PBEsol ΔSCF on r2SCAN+rVV10 geometries gives a surface O atom (bonded to 2 Al, and to Ta of the adsorbate; 0.3 Å above the adsorbate-free surface's top heavy atom) beside reacted Ta(NMe2)5 (split into C8H24N4Ta (on Al and O) and C2H6N (on Al)) on bare (0001) surface of α-Al₂O₃ (surface coverage 0.73 nm⁻²) (remark: its lab check passed, but had no case like this; other products may be lower) an EB(O 1s) (adsorbate-free surface E_vac = 0, calibrated to one experimental line) of 535.91 eV and an O 1s core-level shift with respect to the substrate line of 0.45 eV.
PBEsol ΔSCF on r2SCAN+rVV10 geometries gives an O atom (in C2H6AlO3; bonded to H and O; donating an H bond to O) of the adsorbed product of the step O-AlMe2* + O3 → O-AlMe(CH2-OOOH)* (earlier: AlMe3 monomer binds at O-H and loses Me as CH4) on silanol-terminated SiO₂ (α-cristobalite, (101) face) with 4.9 single ≡Si–OH sites per nm² (surface coverage 0.61 nm⁻²) (remark: its lab check passed, but had no case like this; the product may have lower forms; less sure, as electrons probably drifted into a level that the hole pulls down) an EB(O 1s) (adsorbate-free surface E_vac = 0, calibrated to one experimental line) of 538.89 eV and an O 1s core-level shift with respect to the substrate line of 0.94 eV.
r2SCAN ΔSCF on r2SCAN+rVV10 geometries predicts that an O atom (bonded to C and Al, and to 2 Mo of the surface) of intact adsorbed AlMe2(OiPr) on Mo(110), with half a layer of O in threefold hollows (2×1) (coverage 0.89 per nm²) (remark: its lab check passed, but had no case like this; at best metastable, as a reacted form is lower) has an O 1s BE (vs. EF, one-point calibration to experiment) of 531.70 eV.
RPBE ΔSCF on r2SCAN+rVV10 geometries gives an O atom (bonded to C and Sn; one of 2 alike) of gaseous bis(1-dimethylamino-2-methyl-2-propoxo)tin (Sn(dmamp)2) (molecule in isolation) an O 1s CEBE (vs. vacuum, calibrated to one measured line) of 535.08 eV and a XPS chemical shift of O 1s vs. O bonded to 2 H in H₂O(g) of -4.82 eV.
PBEsol ΔSCF on r2SCAN+rVV10 geometries predicts that a surface O atom (bonded to 3 Hf, and to Hf of the adsorbate; 1.0 Å below the adsorbate-free surface's top heavy atom) beside the adsorbed product of the step O-H* + O-Hf(NEtMe)3* → (O)2Hf(NEtMe)2* + HNEtMe (earlier: Hf(NEtMe)4 binds at O-H and loses NEtMe as HNEtMe) on hydroxylated monoclinic HfO2(-111), with 2.3 terminal OH and 2.3 bridging OH per nm² (coverage 0.76 per nm²) (remark: its lab check passed, but had no case like this; the product may have lower forms) has an EB(O 1s) (adsorbate-free surface E_vac = 0, calibrated to one experimental line) of 535.38 eV and an O 1s core-level shift with respect to the substrate line of 0.03 eV.
PBEsol ΔSCF on r2SCAN+rVV10 geometries gives an O atom (in O2S; bonded to S, and to Cu of the surface; one of 2 alike) of reacted SO2Cl2 (split into O2S (on Cu) and 2 × Cl (on Cu)) on adsorbate-free Cu(111) (surface coverage 1.14 nm⁻²) (remark: its lab check passed, but had no case like this; other products may be lower) an O 1s BE (vs. EF, one-point calibration to experiment) of 530.95 eV.
PBEsol ΔSCF on r2SCAN geometries predicts that an added O atom (bonded to 5 W at 1.96 to 2.32 Å; 3.5 Å into the electrode from the electrode's outer plane) at interstitial O (3.5 Å into the electrode from the electrode's outer plane) in a stack of sandwich of m-phase HfO₂(010) between tungsten (110) slabs (oxygen content raised by 5.6 atoms per nm²) (remark: atoms' shifts narrowly missed their lab check; one small model of the interface) has an O 1s BE (vs. EF, calibrated to one measured line) of 532.51 eV.
PBEsol ΔSCF on r2SCAN+rVV10 geometries gives an O atom (in CO2; bonded to C, and to Si of the surface) of reacted CO2 (inserted into a surface Ge-Si bond) on Si0.5Ge0.5(100), with OH on each dimer's Si and H on its Ge, on alternate sides of the row (coverage 0.82 per nm²) (remark: one random arrangement of the alloy; other products may be lower) an EB(O 1s) (adsorbate-free surface E_vac = 0, calibrated to one experimental line) of 536.65 eV.
LAK ΔSCF on r2SCAN geometries gives an O atom (bonded to 1 B at 1.42 Å, 1 Ti at 2.06 Å and 1 Hf at 2.12 Å; bonded to the added B; 1.9 Å into the amorphous HfO2 from the electrode's outer plane) at interstitial B (2.4 Å into the amorphous HfO2 from the electrode's outer plane) in a stack of amorphous HfO₂ layer between (001)-oriented TiN electrodes with an additional 5.2 oxygen atoms per square nanometre (remark: atoms' shifts narrowly missed their lab check; one small model of the interface; the stack has a lower, rebuilt form; includes a wider rearrangement of the stack; the oxide's binding energies are probably too high) an O 1s BE (vs. EF, calibrated to one measured line) of 531.78 eV.
PBEsol ΔSCF on r2SCAN+rVV10 geometries gives a surface O atom (bonded to Ga, and to Si of the adsorbate; 0.2 Å below the adsorbate-free surface's top heavy atom) beside reacted SiCl4 (split into Cl3Si (on O and Zn) and Cl (on Ga)) on bare amorphous InGaZnO4 (coverage 0.86 per nm²) (remark: its lab check passed, but had no case like this; one small patch, and a learned potential made the glass; other products may be lower) an EB(O 1s) (adsorbate-free surface E_vac = 0, calibrated to one experimental line) of 537.35 eV and an O 1s core-level shift with respect to the substrate line of 1.26 eV.
RPBE ΔSCF on r2SCAN+rVV10 geometries gives a surface O atom (bonded to 3 Ir; 2.4 Å below the surface's top heavy atom; one of 6 alike) of bare IrO2(110) (remark: its lab check passed, but had no case like this; the thin slab distorts) an O 1s BE (vs. EF, one-point calibration to experiment) of 529.89 eV and an O 1s core-level shift with respect to the substrate line of -0.42 eV.
PBEsol ΔSCF on r2SCAN+rVV10 geometries predicts that a surface O atom (bonded to 2 H and Zr; donating an H bond to O; level with the surface's top heavy atom; one of 3 alike) of hydroxylated m-ZrO₂(-111) termination (per nm²: 2.3 terminal OH, 2.3 μ-OH, 2.3 H₂O) (remark: its lab check passed, but had no case like this) has an O 1s CEBE (vs. vacuum, calibrated to one measured line) of 537.82 eV and an O 1s core-level shift with respect to the substrate line of 3.16 eV.